First-principles data

[r2SCAN+rVV10] xifengite (Fe5Si3), antimony-on-iron substitution (SbFe) (15-fold site), substitution level 1/20 (remark: doubtful): net spin magnetic moment per cell = 33.48 μB
[N12] Sn4PtS10 (C2/m), sheet, 1 layer (remark: doubtful: it includes the strain energy of another functional's geometry): enthalpy of formation = -0.38 eV/atom
[r2SCAN meta-GGA] LaPtAu3 (Imm2, No. 44) (remark: doubtful: the cell and its end members may not have kept one structure): alloy formation enthalpy from the I4/mmm parent compounds LaAu4 and LaPt4 = -11.49 meV atom⁻¹
[OFR2] HgPbGe4Se4Te2 (Cm, No. 8): calculated band gap = 0.00 eV
[HSE06 hybrid DFT] ordered GaAs0.75Sb0.25 (C222_1, No. 20), selenium-on-arsenic substitution (SeAs) (site 1 of 2), substitution level 1/12: calculated maximum bandgap in the neighbourhood of the Fermi energy = 0.655 eV, calculated highest occupied to lowest unoccupied eigenvalue gap = 0.000 eV; vs measured: GaAs0.75Sb0.25 (alloy, F-43m): band gap = 1.08 eV (film, 300 K, photoemission)
[N12] CoPt2Ni2Si4, (11-20) slab, roughly 8 Å in thickness, outermost Co sites occupied by Mo: workfunction = 4.58 eV
[r2SCAN meta-GGA] Mg3Zn4S2Se5 (R3m, No. 160), antimony-on-sulfur substitution (SbS) (next to 4 Zn), substitution level 1/6: net spin magnetic moment per cell = 1 μB, largest single-site spin moment (m_max) = 0.262 μB
[r2SCAN meta-GGA] VCu5Al2 (Pmmm), neutral Al-on-Cu antisite (next to 4 Al, 2 Cu and 2 V), 32-atom cell: mean outward displacement of first-shell atoms from the defect site = 0.073 angstrom, greatest distance moved by any host atom = 0.154 angstrom
[r2SCAN meta-GGA] Li3MnO4 (Pmn2_1, No. 31): largest single-site spin moment (m_max) = 1.580 μB
[r2SCAN meta-GGA] Ti17Sn (Pmmm, No. 47), intermediate pair: minimum Sn–Sn separation = 4.581 angstrom
[HSE06+D3] TeAsCl (Cmc2_1, No. 36): a = 3.870 angstrom, b = 6.703 angstrom, c-axis length = 12.44 angstrom, density = 4.898 g/cm³, mean distance to the closest neighbouring atom = 2.743 angstrom, average bond length from As to its 6 closest atoms = 2.746 angstrom
[LAK] Al2BiSbO8 (Cmmm, No. 65): calculated maximum bandgap in the neighbourhood of the Fermi energy = 1.484 eV, calculated highest occupied to lowest unoccupied eigenvalue gap = 1.233 eV